Calculated properties

BaGaSbF (space group P4/nmm), (100) surface, 9.6 Å film / TM / calculated smallest direct gap: 0.666 eV
strontium lutetium oxide (SrLu2O4) (space group No. 70), Ba_Sr defect, 1 out of 4 / DD-PBE0 / calculated max. energy gap near E_F: 5.428 eV / calculated occupied-unoccupied gap: 5.428 eV
intermetallic CrCoPt2 (space group No. 123) / LDA (remark: doubtful) / D(E) averaged from about 0.4 eV below to about 0.4 eV above E_F: 1.157 states/eV per atom / degree of spin polarisation around E_F: 66.59 % / maximum atom-resolved spin moment: 2.370 μB
intermetallic Ca2Ir4Ga3Al (space group No. 115), V_Ga^× defect (4-fold site), vs. pure elements, 30 atoms/cell / r²SCAN+SOC (remark: doubtful: it includes the strain energy of another functional's geometry) / E_f: 2.23 eV
intermetallic NiCu5Al2 (space group No. 70), Zn_Al defect, 1 out of 8 / MACE-MPA-0 (machine-learned potential) / substitutional energy: 0.63 eV
Sr4Sn4O11 (space group Pm), As substituting for Sn (5-fold site), 1 in 8 / r²SCAN / lattice parameter along the a axis: 5.789 Å / lattice constant b: 7.962 Å / lattice parameter c: 5.796 Å / doped-site bond distance d_avg, averaged over the 5 nearest neighbours: 2.047 Å / lattice volume change on a per-atom basis: 0.483 %
AsBiIn2 (space group No. 115), V_In^× defect, vs. pure elements, 32 atoms/cell / rSCAN (remark: doubtful: it includes the strain energy of another functional's geometry) / E_f: 2.06 eV
intermetallic Rh5Pt2 (space group No. 139) / r²SCAN / cell volume per atom: 14.2 Å3/atom